## Ge(111), with one H on each top Ge atom, etch step (*Ge)SiBr3 + HCl(g) → *GeH + SiBr3Cl(g) (HCl breaking the last Si-Ge back bond), 1.25 nm² cell
RPBE//r2SCAN+rVV10 results
remark: not checked against measurements
adsorption energy E_ads before reaction (negative = exothermic): 0.10 eV
ΣE(isolated products) − ΣE(isolated reactants): -0.80 eV
ΔE (separated reactants → adsorbed products): -0.63 eV
desorption energy E_des of the volatile product: -0.17 eV

## clean Ru(0001) surface, C atom (bonded to 3 H and C, and to Ru of the surface) of intact adsorbed Mo(NtBu)2(NMe2)2, adsorbed at a surface density of 0.63 × 10¹⁴ per cm²
RPBE ΔSCF on r2SCAN+rVV10 geometries results
remark: not checked against measurements; partly dissociated, with a bond stretched by over 18%
core-level C 1s binding-energy shift (relative to C bonded to 3 H and C in gaseous Mo(NtBu)2(NMe2)2, after adding the adsorbate-free surface's work function): -0.65 eV

## Al(CH3)2F(ads) → Al(CH3)2(ads) + F(ads) on Al-terminated D023-ZrAl3(110)
RPBE//rev-vdW-DF2 results
forward activation barrier from the adsorbed reactant: 0.42 eV
transition-state energy referenced to the vapour-phase reactant: -0.36 eV

## wurtzite GaN [P63mc, no. 186], complex formed by a Mn atom occupying a Ga lattice site and a F interstitial, charge 0, spin 3/2, about Cs symmetry, nucleus: Ga with 4 N at 1.94 to 1.98 Å, 3.22 Å from the atom with the most spin, mean of 2 alike
r2SCAN on HSE06 geometries results
⁶⁹Ga quadrupolar coupling constant CQ: 8.23 MHz
spin density integrated over the atom's Voronoi cell: 0.008 electrons

## the aqueous cleavage of the Ge-O bond of Ge(OH)3-OGe(OH)3 (a cluster model of GeO2) by acid hydrolysis with H3O⁺, 4 further explicit waters, etchant at 1 mol/L, associative path
r2SCAN-D4/SMD//B3LYP-D4 results
remark: this method missed its lab check; probably too high, as the hydronium must stay beside the bond
product-complex free energy at 25 °C, referenced to the free reactants: 20.8 kJ mol⁻¹

## zinc-blende Si0.5Ge0.5 [F-43m, no. 216], Pt atom occupying a Si lattice site, an ordered alloy, charge +1, spin 1/2, about C3v symmetry, nucleus: Ge with 3 Si at 2.39 to 2.42 Å and 1 Pt at 2.43 Å, 2.43 Å from the atom with the most spin, mean of 3 alike
PBEsol on HSE06 geometries results
remark: sensitive to the k-mesh
spin density integrated over the atom's Voronoi cell: 0.035 electrons

## W_Ga with added F near the a-HfO2/a-InGaZnO4 interface, 2.8 Å deep in a-InGaZnO4, measured from interface 1
HISS results
remark: one site in one model; a lower state of another sort isn't counted; its depth differs with its charge; not checked against measurements
passivation reaction energy referenced to F2 molecules, with the Fermi level at mid-gap of amorphous InGaZnO4 (negative = exothermic): -2.24 eV
reaction energy for passivating the defect with HF and liberating 1/2 H2, Fermi level at the middle of the amorphous InGaZnO4 band gap (exothermic negative): 0.80 eV

## oxygen vacancy near the a-Al2O3/a-InGa3Zn2O8 interface, 0.7 Å deep in a-Al2O3, measured from interface 1
HISS results
remark: one site in one model; a metastable level in HSE06; the same calculation in HSE06 missed its lab check
thermodynamic transition level ε(+1/0) relative to the valence band maximum of amorphous InGa3Zn2O8: 3.44 eV

## a-In–Ga–Zn–O with cation ratio In:Ga:Zn = 3:2:1, O atom (bonded to 2 In, 1 Ga and 1 Zn; to 1 In, 1 Ga and 1 Zn without the defect; 3.47 Å from the defect) at interstitial H (charge +1; as a hydroxyl; nearest metals In at 2.5 Å, Zn at 2.5 Å, Zn at 2.8 Å, In at 2.9 Å and In at 3.0 Å)
r2SCAN results
remark: not checked against measurements; a learned potential made the glass; without the cell's charged background, about 0.2 eV higher per unit of positive charge; with the core hole its sign may differ
initial-state ΔBE(O 1s) vs. the O mean in the defect-free film: 0.73 eV
defect-induced initial-state shift in the O 1s binding energy of the same atom: 0.34 eV

## hydroxylated monoclinic HfO2(001) (bridging OH density 7.6 nm⁻²), band of the Hf-O stretch of OH bonded to two Hf (mixed with the antisymmetric Hf-O stretch of O bonded to three Hf; bend of OH bonded to two Hf; one mode per cell) at the reacting site before the step O-H* + (O)2HfCl2* → (O)3HfCl* + HCl (earlier: HfCl4 binds at O-H and loses Cl as HCl, then the grafted group loses Cl as HCl to another O-H; one surface proton had also moved), lateral cell size 1.1 nm²
r2SCAN+rVV10 results
remark: less sure, as it couples to atoms that were held
relative weight of the specified vibration in the band: 25 %

## cubic diamond (C), Fe substitutional, charge +1, spin 1/2, about D2d symmetry, nucleus: C with 4 C at 1.51 to 1.55 Å, 2.54 Å from the atom with the most spin, mean of 4 alike
r2SCAN on HSE06 geometries results
remark: in a test radical the isotropic part was over 25% off the all-electron value
isotropic ¹³C hyperfine coupling constant: 21.9 MHz
dipolar ¹³C hyperfine coupling constant T (A∥ = a_iso + 2T): 3.08 MHz

## Te-substituted BP (F-43m, P-site dopant fraction 6.25%, dopant concentration 2.7×10²¹ cm⁻³), without spin-orbit coupling, periodic arrangement of neutral dopant atoms, undoped bulk r2SCAN cell dimensions
TASK on r2SCAN geometries results
remark: the same calculation in HSE06 missed its lab check
Fermi level relative to the valence band maximum: 1.883 eV
electron optical mass: 0.418 m0
bare plasma frequency ωp: 2.97 eV

## diffusion of Sn along the Cu(111)–TaN(0001) coincidence boundary, with N-terminated WC-type TaN, surface cell ratio 4:3, misorientation 30°, ε1 = -0.6% and ε2 = -0.6% in TaN
r2SCAN results
remark: this method missed its lab check; an idealized interface
substitutional tin energy relative to the most stable tin state there: 0.00 eV
excess energy of the Sn_Cu–V_Cu defect complex over the most favorable Sn state there: 0.01 eV

## 4H-SiC, complex formed by a Mg atom occupying a Si lattice site and a C vacancy defect, 4H host, defect with charge -1 and Cs point-group symmetry
RPBE at r2SCAN's lattice results
average distance between the defect Mg atom and 3 neighboring C atoms: 2.106 Å

## a-InZnO (In:Zn = 1:3), O atom (bonded to 4 Zn; 3.02 Å from the defect) at an O vacancy with one H 3.7 Å away (charge -1; as H on metal; the missing O was bonded to 4 Zn; the metals nearest to the vacant site are Zn at 1.3 Å, Zn at 1.7 Å, Zn at 1.7 Å, Zn at 2.8 Å and In at 3.3 Å)
HSE06 on r2SCAN geometries results
remark: such values missed their lab check; a learned potential made the glass; it may ionize in a larger cell; metals trap two of the electrons, and in HSE06 such forms are almost never as stable as charge +1; includes a lasting rearrangement of the glass
¹⁷O QCC (C_Q): 2.83 MHz

## Cl loss from adsorbed NiCl2 to give NiCl* and Cl* on the Al/Ni termination of NiAl(110) in the presence of preadsorbed Ni (22.4 atoms nm⁻²), simulation cell of 0.94 nm² in the surface plane
r2SCAN+rVV10//rev-vdW-DF2 results
remark: this method puts whole depositions too far uphill; the surface itself rearranges; may include the slab's own magnetism; the layer rearranges into a higher form than its reference, and a lower one may exist; an adsorbed state may be short-lived; the layer rearranges into a lower form than its reference
reaction energy E_rxn, non-interacting separate adsorbates: -0.11 eV

## hexagonal La2O3, complex formed by a Si atom occupying a La lattice site and an Y atom occupying a La lattice site, charge +1, atom: Y with 6 O at 2.23 to 2.48 Å, part of the defect
HSE06 ΔSCF on r2SCAN geometries results
remark: such values missed their lab check, which had only other elements
Y 3d XPS chemical shift vs. Y on the La site (q = 0): 0.15 eV

## cleavage of the SiH2-Si back bond (the Si-Si bond) by water with H3PO4 as helper on an edge of a ten-atom Si cluster capped with H, representing a Si(100) face, in aqueous solution, 1 M etchant, +3 explicit H2O, direct reaction, no adduct formed
PBE0-D3(BJ)/SMD//B3LYP-D4 results
remark: this method missed its lab check; the change with temperature is unreliable
common logarithm of the transition-state theory (TST) rate per bond per second in 1 molar etchant at 80 °C: -7.3
common logarithm of the transition-state theory (TST) rate per bond per second in 1 molar etchant at 160 °C: -5.5

## α-cristobalite SiO2(101) with 4.9 single silanols per nm², etch step (*NH)Si(CH3)3 + H2O(g) → *NH2 + Si(CH3)3(OH)(g) (H2O breaking the last Si-N back bond), 1.63 nm² cell
RPBE//r2SCAN+rVV10 results
remark: not checked against measurements; a better way to the gas may need less
desorption energy E_des of the volatile product: -0.04 eV

## amorphous In-Zn oxide (In:Zn = 5:1), O atom (neighbours In at 2.08 Å (which has 5 O), In at 2.12 Å (5 O), In at 2.24 Å (6 O), In at 2.27 Å (6 O); 3.43 Å from the defect) at an O vacancy (charge +2; the missing O was bonded to 4 In; nearest metals In at 2.3 Å, In at 2.5 Å, In at 2.6 Å, In at 2.7 Å and Zn at 3.2 Å), 1 eV broadening, energy scale calibrated to ZnO's measured peak
LAK with a full core hole on r2SCAN geometries results
remark: such values missed their lab check; a learned potential made the glass
O K-edge absorption onset at a cross section of 0.25 Mb: 531.12 eV
centroid energy of the O K-edge absorption spectrum between 528 and 548 eV: 538.37 eV
1st peak energy in O K-XANES (of 3 peaks): 533.1 eV
absorption peak position E_peak at the O K edge (peak 2 of 3): 538.8 eV
energy of the 3rd of 3 absorption maxima at the oxygen K edge: 541.4 eV

## CuAu-I ordered InGaAs2 [P-4m2], Te on As's site next to a vacancy of As, In and Ga in alternate (001) planes (the real alloy is mostly random), charge 0, atom: As with 2 Ga at 2.43 to 2.47 Å and 2 In at 2.62 Å, 4.0 Å from the defect
r2SCAN results
net Bader charge on As in the ground state: -0.70 e
shift in the QTAIM atomic charge of As from its value in the defect-free crystal: -0.01 e

## β-ZrF4(-111) surface, reaction Zr* + 4 F* + 2 SiH4(g) → Zr vacancy + ZrH2F2(g) + 2 SiH3F(g) at a top Zr atom (originally bonded to 6 F), lateral cell area of 1.80 nm²
RPBE//r2SCAN+rVV10 results
remark: r2SCAN+rVV10 missed its lab check on which materials etch
energy change of the overall reaction per etched atom: 2.92 eV

## Pd-Be compound Pd3Be [Cmcm, no. 63]
PBEsol + Boltzmann transport results
remark: the same calculation in r2SCAN missed its lab check
phonon-limited electrical resistivity along a at 373 K: 5.32 micro-ohm cm
ρb(373 K), phonon-limited: 9.56 micro-ohm cm
electrical resistivity due to phonon scattering at 373 K, current along c: 12.8 micro-ohm cm
direction-averaged phonon-limited resistivity at 373 K: 8.09 micro-ohm cm

## cubic Y2O3 [Ia-3, no. 206], complex formed by a Si atom occupying an Y lattice site and an O vacancy defect, charge +2, spin 1/2, on the Y site with 6 O at a mean 2.28 Å, about C1 symmetry, nucleus: O with 1 Si at 1.68 Å and 3 Y at 2.51 to 2.80 Å, 4.21 Å from the atom with the most spin
HSE06 results
isotropic hyperfine parameter a for ¹⁷O: -11.5 MHz
¹⁷O anisotropic HFCC A_aniso (A∥ = A_iso + 2A_aniso): -1.72 MHz
¹⁷O quadrupole coupling constant: -4.11 MHz
asymmetry parameter of the electric-field-gradient (EFG) tensor: 0.45
spin density integrated over the atom's Voronoi cell: 0.030 electrons
s-projected spin magnetization within the atom's PAW sphere: 0.001 electrons

## reaction Ni(Me-amd)2(g) + 4 H2O2(g) → Ni(s) + 4 CO2(g) + 4 HCN(g) + 11 H2(g), Me-amd: N,N'-dimethylacetamidinate
ωB97M(2) with measured sublimation enthalpies results
remark: the same calculation in ωB97M-V missed its lab check
enthalpy of reaction at 298 K: -5.93 eV

## gaseous iPr-fmd, name: the neutral radical of the N,N'-diisopropylformamidinato ligand
binary-encounter-Bethe (BEB) theory on G0W0 levels//ωB97X-D3(BJ) results
remark: not checked against measurements
⟨σ_ion v⟩ for Maxwellian electrons at kT_e = 2 eV: 4.4e-16 m³/s
⟨σ_ion v⟩ for Maxwellian electrons at kT_e = 3 eV: 4e-15 m³/s
⟨σ_ion v⟩ for Maxwellian electrons at kT_e = 5 eV: 2.8e-14 m³/s
⟨σ_ion v⟩ for Maxwellian electrons at kT_e = 10 eV: 1.6e-13 m³/s

## ZnTe (F-43m) with As on 1.56% of the Te sites (2.8×10²⁰ cm⁻³), periodic array of neutral dopants, at the undoped r2SCAN+rVV10 lattice, no spin-orbit coupling
TASK on r2SCAN geometries results
remark: not checked against measurements
root-mean-square matrix element for hole scattering by dopants, multiplied by the cell volume, at wavevector transfer 0.45 Å⁻¹ and 0.14 eV from the band edge: 31 eV Å³

## vanadium nitride VN [P-6m2, no. 187], vacancy-assisted Pt migration, occupying the N lattice site, associated with a missing N atom
r2SCAN results
remark: this method missed its lab check; may not be converged with the cell's size; an upper bound
activation energy for diffusion with a frozen-in vacancy concentration: 2.56 eV

## amorphous In-Ga oxide (In:Ga = 1:1), H atom (of a hydroxyl; nearest O at 1.020 and 1.54 Å; its O has In at 2.14 Å (which has 5 O), In at 2.19 Å (5 O), In at 2.34 Å (5 O)) at interstitial H (charge -1; as a hydroxyl; nearest metals Ga at 2.5 Å, In at 2.5 Å, In at 2.7 Å, In at 2.7 Å and In at 2.8 Å)
r2SCAN results
remark: such values missed their lab check, which had only other elements; a learned potential made the glass; it may ionize in a larger cell; metals trap two of the electrons, and in HSE06 such forms are almost never as stable as charge +1; includes a lasting rearrangement of the glass
C_Q(²H): 0.146 MHz
EFG tensor asymmetry: 0.05

## alpha-Al2O3, complex formed by a C atom occupying an O lattice site and a C atom occupying an O lattice site, charge -1, spin 1/2, about C1 symmetry, nucleus: Al with 5 O at 1.85 to 2.05 Å and 1 C at 1.94 Å, 1.94 Å from the atom with the most spin
DD-PBE0 on HSE06 geometries results
remark: the isotropic part lacks core polarization
isotropic ²⁷Al HFCC: -22.6 MHz
²⁷Al anisotropic hyperfine constant b (A∥ = a + 2b): 2.05 MHz

## vitreous HfAl2O5, one Kr atom, at one cell's bottleneck, in a ring of 4 Al, 1 Hf and 5 O atoms, centred 1 Å from the nearest atom of the undisturbed glass, closest contact Kr to O 2.55 Å, at the transition state
r2SCAN+rVV10 results
remark: a learned potential made the glass; bonds of the glass change; one of the path's saddles is unconfirmed, so the barrier may be too low; a lower path may be missing
maximum guest harmonic frequency in the frozen-host approximation: 230 cm⁻¹
2nd highest harmonic frequency from the guest-only partial Hessian: 210 cm⁻¹

## 2-atom Sb cluster on clean TiSi2(001) in the C54 structure, lowest-energy configuration found, surface reaction allowed
r2SCAN+rVV10 results
remark: this method missed its lab check; it reacts with the surface, and a lower structure may well be missing; the thin slab distorts; the surface is metastable, as it has a lower form
Eb/n relative to isolated adatoms (positive = attractive): -0.50 eV
per-atom atomisation energy of the adsorbed cluster into gas-phase atoms, leaving the clean slab: 3.68 eV